FeCu3 intermetallic in #123 / r²SCAN / E_f 0.08 eV atom⁻¹
manganese iron germanide Mn2FeGe in #123 / r²SCAN / interband ε_2 at 3 eV 15 / interband ε_2 at 5 eV 9.5
InAsSe in #62 / HSE / computed energy gap 1.25 eV
Hf2Au6Zn intermetallic in #12 / r²SCAN / computed band gap with SOC 0.00 eV
manganese protactinium oxide Mn3Pa2O8 in #12 / r²SCAN+U / Mn 3d electron count per atom (filled states) 5.2 / barycentre of the filled part of the Mn 3d band referenced to the valence band edge E_v -2.61 eV / Pa 6d electron count per atom (filled states) 1.6 / barycentre of the filled part of the Pa 6d band referenced to the valence band edge E_v -4.69 eV / Pa 5f electron count per atom (filled states) 1.4 / barycentre of the filled part of the Pa 5f band referenced to the valence band edge E_v -3.19 eV
lanthanum titanium osmium oxide LaTiOsO6 in #149 / r²SCAN / spacing between the uppermost valence band and the next one of like spin 0.01 eV
strontium promethium silver sulfide SrPmAgS3 in #11 / r²SCAN / energy offset between the first and second valence bands 0.27 eV
copper gallium chromium selenide CuGaCr4Se8 in #216 / r²SCAN / local magnetic moment on Cu -0.09 Bohr magnetons / local magnetic moment on Ga 0.03 Bohr magnetons / local magnetic moment on Cr 2.91 Bohr magnetons
SrCu2F8 in C2/m / r²SCAN+rVV10 / size of the Cu NMR quadrupolar coupling C_Q 141 MHz / max. NQR freq. (Cu) 70.7 MHz
SrAgSF in #129 / r²SCAN / bulk modulus 65 GPa
Cd2ZnTe2Se in #36 / GW (G0W0 from r²SCAN) / computed min. direct gap 2.00 eV / QP weight at the VBM 0.77 / QP renormalization factor Z_CBM 0.80 / computed band gap with SOC 1.81 eV / computed SOC-corrected minimum direct gap 1.81 eV
SrAl2Ge2O8 in #15 / r²SCAN / average volume per atom 14.5 Å³/atom
potassium sodium zirconium fluoride KNa2ZrF8 in #10 / r²SCAN / net magnetization 0.00 μB/atom
CoIr3 in C2/m / r²SCAN / stiffness matrix element C46 39.0 GPa
RuRhInSn in Pmmm / r²SCAN / In 5p electron count per atom (filled states) 2.0 / band center ε_5p − E_F of occupied In states -4.56 eV / Sn 5s electron count per atom (filled states) 1.2 / band center ε_5s − E_F of occupied Sn states -8.94 eV / Sn 5p electron count per atom (filled states) 2.5 / band center ε_5p − E_F of occupied Sn states -4.72 eV
RhPdCuIn intermetallic in #216 / r²SCAN / average QTAIM charge of Rh -0.49 e / average QTAIM charge of Pd -0.44 e / average QTAIM charge of Cu 0.18 e / average QTAIM charge of In 0.74 e
C2H3KN10O3 in P21/c / r²SCAN+rVV10 / electron density-of-states effective mass 15 m_e / conduction-band effective DOS at 300 K 1.4e+21 cm^-3 / energy separation between the two lowest conduction bands 0.00 eV / effective mass (holes) 7.9 m_e / valence-band density-of-states effective mass 6.8 m_e / effective density of states in the valence band at 300 K 4.4e+20 cm^-3
La2Au3Ga intermetallic in #25 / r²SCAN / real dielectric function ε_1(633 nm) -6.6 / optical dielectric constant (imaginary part, 633 nm) 12
Pr6Fe13Tl intermetallic in #140 / r²SCAN / praseodymium 5d density of states at the Fermi energy per eV per praseodymium atom 0.83 / iron 3d density of states at the Fermi energy per eV per iron atom 0.53 / thallium 6s density of states at the Fermi energy per eV per thallium atom 0.037 / thallium 6p density of states at the Fermi energy per eV per thallium atom 0.62
ZnGa3Sb4 in I-42m / r²SCAN+rVV10 / DOS(E_F) 0.29 per eV per atom
MgNiZn intermetallic in #74 / r²SCAN / real dielectric function ε_1(633 nm) -2.1 / optical dielectric constant (imaginary part, 633 nm) 16
Sr2Zn4AlSn3 in P-4m2 / r²SCAN / ħω_p 4.30 eV / Fermi-surface rms average of v_F 8.51 ×10⁵ m/s / ρλ 25.0 ×10⁻¹⁶ Ω m² / lowest free-carrier plasma energy 1.70 eV / Drude plasma energy (maximum over directions) 5.12 eV / resistivity × MFP along the best axis 18.1 ×10⁻¹⁶ Ω m²
Ag6Si2O7 in #4 / r²SCAN shifted to the HSE06 gap / computed E_onset − E_g 0.83 eV / energy at which direct absorption first reaches 10 per micrometre 3.39 eV / direct contribution to the absorption coefficient at 589 nm 0.41 per μm / ideal solar conversion efficiency of a 0.5 micron thick PV cell without phonon-assisted absorption 11.1 %
PbCu2TeO6 in #1 / r²SCAN / Cu–O nearest-neighbor distance 1.90 angstrom / Te–O nearest-neighbor distance 1.91 angstrom / Pb–O nearest-neighbor distance 2.33 angstrom